Calculated properties

formula & symmetry & system & method & remark & result & lab value \\
\hline
Cs$_2$TaClBr$_5$ & I4mm, No. 107 & I replacing Cl, 1/4 substitution & r²SCAN & - & unit-cell parameter a 7.682 angstrom; c-axis length 10.83 angstrom; mean separation between the doped site and its nearest neighbour (NN) 2.786 angstrom; per-atom volume change ΔV/V$_0$ 1.733 % & - \\
SrHgO$_2$ & R$\bar{3}$m, No. 166 & - & r²SCAN & - & unit-cell parameter a 3.840 angstrom; c-axis length 19.18 angstrom; D$_{calc}$ 6.514 g/cm³; average nearest-neighbour interatomic distance 2.119 angstrom; min. internuclear distance 1.983 angstrom & - \\
fergusonite gadolinium orthotantalate & C2/c, No. 15 & Re replacing Ta, 1/4 substitution & PBEsol & - & unit-cell parameter a 6.959 angstrom; lattice constant b 11.01 angstrom; c-axis length 5.052 angstrom; average distance from the dopant site to its 4 nearest neighbors 1.892 angstrom; per-atom volume change ΔV/V$_0$ -0.369 % & - \\
YTaN$_2$ & Pnma, No. 62 & Ti replacing Y, 1/8 substitution & r²SCAN & - & unit-cell parameter a 5.630 angstrom; lattice constant b 3.201 angstrom; c-axis length 10.90 angstrom; average distance from the dopant site to its 7 nearest neighbors 2.363 angstrom; per-atom volume change ΔV/V$_0$ -2.085 % & - \\
SbSe$_{23}$Cl$_{12}$ & Cm, No. 8 & - & rVV10 & - & unit-cell parameter a 14.23 angstrom; lattice constant b 11.02 angstrom; c-axis length 12.75 angstrom & - \\
Pt6CuSb & P4/mmm & Co substituting for Pt (next to 4 Cu and 8 Pt), 1 in 24 & r²SCAN & - & unit-cell parameter a 3.938 angstrom; c-axis length 7.950 angstrom; average distance from the dopant site to its 12 nearest neighbors 2.713 angstrom; per-atom volume change ΔV/V$_0$ -0.515 % & - \\
Ca3MgO4 & Pmmm & As substituting for O (site 2 of 3), 1 in 16 & r²SCAN & - & unit-cell parameter a 3.471 angstrom; lattice constant b 4.702 angstrom; c-axis length 6.828 angstrom; average distance from the dopant site to its 6 nearest neighbors 2.633 angstrom; per-atom volume change ΔV/V$_0$ 9.207 % & - \\
MgTaRu$_2$ & Fm$\bar{3}$m, No. 225 & Hf replacing Ta, Hf doping level: 12.5% & r²SCAN & - & unit-cell parameter a 6.235 angstrom; average distance from the dopant site to its 8 nearest neighbors 2.736 angstrom; per-atom volume change ΔV/V$_0$ 0.527 % & - \\
NaCl-type rubidium bromide & - & S replacing Br, 1/16 substitution & r²SCAN & - & unit-cell parameter a 6.922 angstrom; average distance from the dopant site to its 6 nearest neighbors 3.441 angstrom; per-atom volume change ΔV/V$_0$ -0.255 % & - \\
LuVO4 & C2/c & Pt substituting for Lu, 1 in 4 & HSE06 & - & unit-cell parameter a 4.952 angstrom; c-axis length 11.12 angstrom; average distance from the dopant site to its 8 nearest neighbors 2.358 angstrom; per-atom volume change ΔV/V$_0$ -0.247 % & - \\
Y$_2$RhSn & P2$_1$/m, No. 11 & - & r²SCAN & - & unit-cell parameter a 6.249 angstrom; lattice constant b 3.903 angstrom; c-axis length 8.701 angstrom; D$_{calc}$ 6.658 g/cm³; average nearest-neighbour interatomic distance 2.797 angstrom; ∠(a, c) of the conventional cell 110.1 ° & - \\
C40 tantalum disilicide & - & - & r²SCAN & - & unit-cell parameter a 4.773 angstrom; c-axis length 6.569 angstrom & a = 4.784, c = 6.57 Å (hexagonal) \\
Ba$_5$Cr$_5$O$_{14}$ & P$\bar{3}$m1, No. 164 & Ta replacing Cr (site 3 of 3), 1/5 substitution & r²SCAN & not the ground state & unit-cell parameter a 5.792 angstrom; c-axis length 12.19 angstrom; average distance from the dopant site to its 4 nearest neighbors 1.844 angstrom; per-atom volume change ΔV/V$_0$ 3.934 % & - \\
In2MnZnF6 & Fm-3m & Fe substituting for Mn, 1 in 4 & r²SCAN & - & unit-cell parameter a 8.330 angstrom; average distance from the dopant site to its 6 nearest neighbors 2.089 angstrom; per-atom volume change ΔV/V$_0$ -0.575 % & - \\
Pb$_4$SnSe$_5$ & C2/m, No. 12 & - & HSE06 & - & unit-cell parameter a 14.41 angstrom; lattice constant b 4.342 angstrom; c-axis length 10.64 angstrom; D$_{calc}$ 7.697 g/cm³; average nearest-neighbour interatomic distance 3.052 angstrom; ∠(a, c) of the conventional cell 119.5 ° & - \\
V$_4$W$_5$ & I4/mmm, No. 139 & Ti replacing vanadium, Ti doping level: 12.5% & r²SCAN & - & unit-cell parameter a 9.264 angstrom; c-axis length 3.108 angstrom; average distance from the dopant site to its 8 nearest neighbors 2.702 angstrom; per-atom volume change ΔV/V$_0$ 1.198 % & - \\
Cu$_{11}$In$_9$ & P2/m, No. 10 & Zn replacing In (site 1 of 5), 1/18 substitution & r²SCAN & - & unit-cell parameter a 7.337 angstrom; lattice constant b 4.323 angstrom; c-axis length 10.35 angstrom; average distance from the dopant site to its 12 nearest neighbors 2.830 angstrom; per-atom volume change ΔV/V$_0$ -1.280 % & - \\
eta2-AlCu & C2/m & Cd substituting for Al (next to 5 Al and 6 Cu), 1 in 15 & r²SCAN & - & unit-cell parameter a 12.04 angstrom; lattice constant b 4.074 angstrom; c-axis length 6.903 angstrom; average distance from the dopant site to its 11 nearest neighbors 2.792 angstrom; per-atom volume change ΔV/V$_0$ 1.334 % & - \\
InGa$_4$N$_5$ & Imm2, No. 44 & P replacing N (next to 2 Ga and 2 In), 1/15 substitution & HSE06 & - & unit-cell parameter a 3.273 angstrom; lattice constant b 16.63 angstrom; c-axis length 4.622 angstrom; average distance from the dopant site to its 4 nearest neighbors 2.309 angstrom; per-atom volume change ΔV/V$_0$ 3.905 % & - \\
Ta$_{11}$W & Cmmm, No. 65 & - & r²SCAN & - & unit-cell parameter a 4.655 angstrom; lattice constant b 13.97 angstrom; c-axis length 6.585 angstrom; D$_{calc}$ 16.87 g/cm³; average nearest-neighbour interatomic distance 2.827 angstrom; min. internuclear distance 2.807 angstrom & - \\
La$_2$Cu$_2$O$_5$ & Pbam, No. 55 & B replacing Cu, 1/8 substitution & r²SCAN & - & unit-cell parameter a 5.402 angstrom; lattice constant b 10.61 angstrom; c-axis length 3.848 angstrom; average distance from the dopant site to its 4 nearest neighbors 1.499 angstrom; per-atom volume change ΔV/V$_0$ -0.818 % & - \\
Sr3Ta4O12 & Im-3 & - & r²SCAN & - & unit-cell parameter a 7.986 angstrom & - \\
Ca$_3$Cu$_2$Ni$_2$As$_4$ & P$\bar{3}$m1, No. 164 & - & r²SCAN & - & unit-cell parameter a 4.035 angstrom; c-axis length 14.81 angstrom & - \\
Li$_2$YO$_6$I & R$\bar{3}$, No. 148 & Cl replacing I, 1/4 substitution & r²SCAN & - & unit-cell parameter a 5.069 angstrom; c-axis length 15.09 angstrom; average distance from the dopant site to its 6 nearest neighbors 1.694 angstrom; per-atom volume change ΔV/V$_0$ -3.136 % & - \\
germanium(IV) selenide (GeSe$_2$) & I$\bar{4}$2d, No. 122 & Sn replacing Se, 1/32 substitution & HSE06 & - & unit-cell parameter a 5.990 angstrom; c-axis length 9.609 angstrom; average distance from the dopant site to its 2 nearest neighbors 2.829 angstrom; per-atom volume change ΔV/V$_0$ 0.161 % & - \\
IrAl3 & P63/mmc & In substituting for Ir, 25% In & r²SCAN & - & unit-cell parameter a 4.243 angstrom; c-axis length 8.733 angstrom; average distance from the dopant site to its 11 nearest neighbors 3.261 angstrom; per-atom volume change ΔV/V$_0$ 11.31 % & - \\
Ga7As2Sb5 & I-4m2 & Ge substituting for Sb (site 3 of 3), 1 in 10 & r²SCAN & - & unit-cell parameter a 4.212 angstrom; c-axis length 41.95 angstrom; average distance from the dopant site to its 4 nearest neighbors 2.456 angstrom; per-atom volume change ΔV/V$_0$ -1.654 % & - \\
Nb$_2$CN & P6$_3$/mmc, No. 194 & P replacing C, 1/8 substitution & r²SCAN & - & unit-cell parameter a 3.157 angstrom; c-axis length 10.68 angstrom; average distance from the dopant site to its 6 nearest neighbors 2.463 angstrom; per-atom volume change ΔV/V$_0$ 2.692 % & - \\
Hf5ZrC4N2 & P3m1 & S substituting for C (site 1 of 4), 1 in 16 & r²SCAN & - & unit-cell parameter a 3.284 angstrom; c-axis length 16.07 angstrom; average distance from the dopant site to its 6 nearest neighbors 2.435 angstrom; per-atom volume change ΔV/V$_0$ 1.515 % & - \\
Ta$_6$Nb$_5$ & C2/m, No. 12 & - & r²SCAN & - & unit-cell parameter a 13.67 angstrom; lattice constant b 4.685 angstrom; c-axis length 7.173 angstrom; D$_{calc}$ 12.97 g/cm³; average nearest-neighbour interatomic distance 2.824 angstrom; ∠(a, c) of the conventional cell 120.2 ° & - \\
Sn4Ge4SSe7 & Pm & Te substituting for Se (site 5 of 5), 1 in 14 & r²SCAN+rVV10 & - & unit-cell parameter a 4.576 angstrom; lattice constant b 7.903 angstrom; c-axis length 11.22 angstrom; average distance from the dopant site to its 3 nearest neighbors 2.758 angstrom; per-atom volume change ΔV/V$_0$ 1.351 % & - \\
Ti$_4$GeC$_2$Bi & P$\bar{6}$m2, No. 187 & - & r²SCAN & - & unit-cell parameter a 3.188 angstrom; c-axis length 13.29 angstrom; D$_{calc}$ 7.052 g/cm³; average nearest-neighbour interatomic distance 2.326 angstrom; min. internuclear distance 2.128 angstrom & - \\